DFT results

(110) ordered Ta$_{2}$W$_{0.5}$Mo$_{2.5}$ surface (space group P4/mmm, No. 123), film thickness 4.5 Å; HSE06 (remark: doubtful: it includes the strain energy of another functional's geometry); surface formation energy: 3.17 J m⁻²
Mg5In (space group C2), Au substituting for Mg (site 5 of 5), 1 in 50; r2SCAN; substitution energy: -1.03 eV
Ca$_{4}$Mg intermetallic (space group I4/m, No. 87), (100)-oriented surface, film thickness 9.6 Å; HSE06; work function: 2.72 eV
AgAlGeSe$_{4}$ (space group I$\bar{4}$, No. 82), As$_{Se}$, sublattice concentration 1/20; HSE06; calculated max. energy gap near E$_{F}$: 1.224 eV; calculated ε(lowest unoccupied) − ε(highest occupied): 1.224 eV; M$_{tot}$ per cell: 1 μB; largest local spin magnetic moment μ$_{spin}$: 0.395 μB [lab value: undoped AgAlGeSe4 (phase not stated): optical gap = 2.02 eV (298 K)]
hafnium cobalt arsenide (HfCoAs) (space group Pnma, No. 62), (001)-oriented surface, film thickness 10.7 Å; r2SCAN; work function: 3.84 eV
CoAlGe (space group P4/nmm), (100) surface, 9.7 Å film; SOGGA (remark: doubtful: it includes the strain energy of another functional's geometry); surface formation energy: 1.72 J m⁻²
strontium ruthenium germanide (SrRuGe$_{3}$) (space group I4mm, No. 107), (100)-oriented surface, film thickness 8.9 Å; r2SCAN; surface formation energy: 0.94 J m⁻²
ScIr2Ga7 (space group Fmmm), Hg substituting for Ga (4-fold site), 1 in 21; PBEsol; electronic DOS in a window of about ±0.4 eV centered on the Fermi energy: 0.432 states/eV per atom
GeSc$_{2}$Te$_{4}$ (space group I$\bar{4}$m2, No. 119); PET-OMat-S (machine-learned potential); volume per atom: 29.5 Å^3/atom
(110) CaSiN$_{2}$ surface (space group I$\bar{4}$2d, No. 122), film thickness 3.7 Å; HSE06; average nearest-neighbor distance ⟨d$_{NN}$⟩: 1.820 Å; extent of the slab's atomic coordinates along the surface normal: 2.324 Å; shortest nearest-neighbor distance: 1.636 Å
rock-salt ZnO (space group Fm-3m), neutral Zn vacancy, 32-atom cell; r2SCAN; M$_{tot}$ per cell: 2 μB; largest local spin magnetic moment μ$_{spin}$: 0.130 μB
NbRh$_{5}$ intermetallic (space group Cmmm, No. 65); r2SCAN; electronic DOS in a window of about ±0.2 eV centered on the Fermi energy: 0.750 states/eV per atom
iridium oxide (IrO$_{2}$) (space group P4$_{2}$/mnm, No. 136), Cr$_{Ir}$, sublattice concentration 1/8; r2SCAN; unit-cell parameter a: 4.503 Å; c: 3.151 Å; mean dopant-site bond length (CN = 6): 1.957 Å; atomic volume change ΔΩ/Ω$_{0}$: -1.062 %
calcium tin selenide (Ca$_{3}$SnSe$_{4}$), (110)-oriented slab, approx. thickness: 12 Å, orientation: {100} (parent cubic basis); optPBE-vdW; E$_{vac}$ − E$_{CBM}$: 2.81 eV
platinum silver bismuth oxide (PtAgBi$_{2}$O$_{6}$) (space group R3, No. 146), neutral N$_{i}$, 30-atom simulation cell, with respect to the elemental phases; r2SCAN; formation energy: 2.36 eV
potassium platinum fluoride (KPtF$_{6}$) (space group R$\bar{3}$, No. 148), (11$\bar{2}$0)-oriented surface, film thickness 3.7 Å; r2SCAN; electronic DOS in a window of about ±0.2 eV centered on the Fermi energy: 1.710 states/eV per atom
TiWN2 (space group P3m1); PBEsol; formation enthalpy: -0.82 eV/atom
pyrochlore La$_{2}$Sn$_{2}$O$_{7}$, H$_{O}$ (next to 4 La), sublattice concentration 1/28; SevenNet-l3i5+D3(BJ) (machine-learned potential); substitution energy: 4.57 eV
barium cobalt silicide (BaCo$_{2}$Si$_{2}$) (space group I4/mmm, No. 139), Ni$_{Si}$, sublattice concentration 1/10; r2SCAN; unit-cell parameter a: 3.939 Å; c: 11.95 Å; mean dopant-site bond length (CN = 4): 2.355 Å; atomic volume change ΔΩ/Ω$_{0}$: -0.755 %
(11$\bar{2}$0) ordered Hg$_{0.2}$Zn$_{0.8}$Se$_{0.4}$Te$_{0.6}$ surface (space group R3m, No. 160), film thickness 4.2 Å; r2SCAN; surface formation energy: 0.19 J m⁻²
MgSc$_{3}$Pt$_{2}$ intermetallic (space group Pmc2$_{1}$, No. 26), Zr$_{Sc}$ (site 1 of 3), sublattice concentration 1/12; PET-MAD-S 1.6 (machine-learned potential); substitution energy: 0.38 eV
manganese bismuth oxide (MnBiO$_{4}$), (110)-oriented slab, ca. 8 Å thick, in the ordered crystal's own setting, outermost O sites occupied by S; LDA; net magnetic moment μ: 0.33 μB/atom
CoPd2 (space group Immm); rMS-RPBEl; electronic DOS in a window of about ±0.2 eV centered on the Fermi energy: 0.603 states/eV per atom; average v$_{F}$: 4.905 10⁵ m/s; spin polarization P close to the Fermi level: -50.50 %; largest local spin magnetic moment μ$_{spin}$: 2.201 μB
ScAuGa (space group P63/mmc); r2SCAN; formation enthalpy: -0.80 eV/atom